[r2SCAN+rVV10] NPaS in P2₁3, No. 198, spin-unpolarized: volumetric mass density = 8.42 g/cc, E_coh = 6.92 eV atom⁻¹
[r2SCAN meta-GGA] K2NaAlAs2 in Ibam: volumetric mass density = 2.84 g/cc, formation energy with respect to competing phases = -62 meV/atom, E_coh = 2.75 eV atom⁻¹; vs expt.: density 2.85 g/cm³ (orthorhombic, X-ray density)
[r2SCAN+D4] GeH4 in I41/a: volumetric mass density = 1.76 g/cc, formation energy with respect to competing phases = 106 meV/atom
[r2SCAN meta-GGA] MgO₇S₂ in P2₁, No. 4: volumetric mass density = 2.48 g/cc, formation energy with respect to competing phases = -68 meV/atom, E_coh = 4.54 eV atom⁻¹
[DFT (PBE)] Cr2ReO6 in P42/mnm: volumetric mass density = 6.92 g/cc, formation energy with respect to competing phases = 38 meV/atom, E_coh = 5.67 eV atom⁻¹
[r2SCAN meta-GGA] EuF₆Si in R3̄m, No. 166: volumetric mass density = 5.21 g/cc, formation energy with respect to competing phases = -55 meV/atom, E_coh = 5.26 eV atom⁻¹
[r2SCAN+U] MnMoNd₂O₆ in P2₁/c, No. 14: volumetric mass density = 6.88 g/cc, formation energy with respect to competing phases = 12 meV/atom
[r2SCAN meta-GGA] BeIrSiV₅ in Pmm2, No. 25, spin-unpolarized: volumetric mass density = 8.07 g/cc, E_coh = 5.35 eV atom⁻¹, electronic DOS g(E_F) = 0.423 per eV per atom
[r2SCAN meta-GGA] Be₄Ni₂Zr in P4₂/mnm, No. 136: volumetric mass density = 5.38 g/cc, E_coh = 4.62 eV atom⁻¹, electronic DOS g(E_F) = 0.361 per eV per atom
[r2SCAN meta-GGA] BPt₂ in Pnnm, No. 58: volumetric mass density = 16.95 g/cc, formation energy with respect to competing phases = -50 meV/atom, E_coh = 6.14 eV atom⁻¹, electronic DOS g(E_F) = 0.20 per eV per atom
[r2SCAN meta-GGA] BaIr6P2 in P4/mmm: volumetric mass density = 14.43 g/cc, E_coh = 6.21 eV atom⁻¹, electronic DOS g(E_F) = 0.77 per eV per atom
[r2SCAN+rVV10] ordered Hg₀.₅Cd₀.₅S in R3m, No. 160: volumetric mass density = 6.18 g/cc, formation energy with respect to competing phases = 25 meV/atom, E_coh = 2.55 eV atom⁻¹
[r2SCAN+rVV10] F₂Mn in Pbcn, No. 60: volumetric mass density = 4.09 g/cc, formation energy with respect to competing phases = -162 meV/atom, E_coh = 4.66 eV atom⁻¹; vs expt.: density 3.99 g/cm³ (orthorhombic high-pressure phase (II), X-ray density, X-ray diffraction); F2Mn (P42/mnm): cohesive energy 294 kcal/mol (total bonding energy per mole of formula units)
[r2SCAN meta-GGA] Zr3Nb2Si4 in P41212: volumetric mass density = 6.13 g/cc, formation energy with respect to competing phases = -10 meV/atom, E_coh = 6.34 eV atom⁻¹, electronic DOS g(E_F) = 0.17 per eV per atom
[r2SCAN meta-GGA] Sr₂CmTaO₆ in R3, No. 146: volumetric mass density = 7.84 g/cc, formation energy with respect to competing phases = 15 meV/atom, E_coh = 6.57 eV atom⁻¹
[r2SCAN+U] FeO(OH) in Pca21: volumetric mass density = 4.64 g/cc, formation energy with respect to competing phases = 102 meV/atom; vs expt.: FeO(OH) (orthorhombic): density 4.26 g/cm³ (298 K)
[r2SCAN meta-GGA] BFe₆Ge₂ in P6̄2m, No. 189: volumetric mass density = 7.97 g/cc, formation energy with respect to competing phases = 22 meV/atom, E_coh = 4.76 eV atom⁻¹, electronic DOS g(E_F) = 0.51 per eV per atom
[r2SCAN+rVV10] CaI₂In₂Te₂ in P3m1, No. 156, spin-unpolarized: volumetric mass density = 4.90 g/cc, E_coh = 3.24 eV atom⁻¹
[r2SCAN meta-GGA] CoKS₂ in Cmcm, No. 63: volumetric mass density = 2.91 g/cc, E_coh = 3.65 eV atom⁻¹
[r2SCAN meta-GGA] Fe₄Ge₃Ni₅ in I4̄m2, No. 119: volumetric mass density = 8.69 g/cc, formation energy with respect to competing phases = 45 meV/atom, E_coh = 4.60 eV atom⁻¹, electronic DOS g(E_F) = 0.52 per eV per atom
[r2SCAN meta-GGA] FNTh in P4/nmm, No. 129: volumetric mass density = 8.97 g/cc, formation energy with respect to competing phases = 131 meV/atom, E_coh = 6.85 eV atom⁻¹
[r2SCAN+U] La₃MgNiO₈Sr in Cm, No. 8: volumetric mass density = 6.40 g/cc, formation energy with respect to competing phases = -4 meV/atom
[r2SCAN meta-GGA] Al₄Au₄U in I4/mmm, No. 139: volumetric mass density = 11.28 g/cc, formation energy with respect to competing phases = 31 meV/atom, E_coh = 4.18 eV atom⁻¹, electronic DOS g(E_F) = 0.36 per eV per atom
[r2SCAN meta-GGA] CsI₄KSr in Imma, No. 74: volumetric mass density = 3.26 g/cc, formation energy with respect to competing phases = 57 meV/atom, E_coh = 2.99 eV atom⁻¹
[r2SCAN+U] Li₂O₆TcW in R3, No. 146: volumetric mass density = 6.44 g/cc, formation energy with respect to competing phases = 34 meV/atom
[r2SCAN meta-GGA] ZrTaRu2 in Fm-3m: volumetric mass density = 11.96 g/cc, electronic DOS g(E_F) = 0.72 per eV per atom
[r2SCAN meta-GGA] BaAu2Ge2 in I4/mmm: volumetric mass density = 9.65 g/cc, E_coh = 3.81 eV atom⁻¹, electronic DOS g(E_F) = 0.47 per eV per atom
[DFT (PBE)] CoMn in I4₁/amd, No. 141: volumetric mass density = 8.58 g/cc, formation energy with respect to competing phases = 73 meV/atom, E_coh = 4.47 eV atom⁻¹, electronic DOS g(E_F) = 1.23 per eV per atom
[r2SCAN meta-GGA] BaCoO₂ in P3₁21, No. 152: volumetric mass density = 5.73 g/cc, formation energy with respect to competing phases = 13 meV/atom, E_coh = 5.12 eV atom⁻¹
[r2SCAN meta-GGA] Rb3CeF6 in Fm-3m: volumetric mass density = 3.59 g/cc, formation energy with respect to competing phases = 97 meV/atom, E_coh = 4.57 eV atom⁻¹
[DFT (PBE)] half-Heusler PtSnTh: volumetric mass density = 11.43 g/cc, formation energy with respect to competing phases = -99 meV/atom, E_coh = 6.06 eV atom⁻¹
[DFT (PBE)] Mg₂Os₃PtTa₂ in P4₂/mcm, No. 132: volumetric mass density = 15.50 g/cc, formation energy with respect to competing phases = 28 meV/atom, E_coh = 6.62 eV atom⁻¹, electronic DOS g(E_F) = 0.17 per eV per atom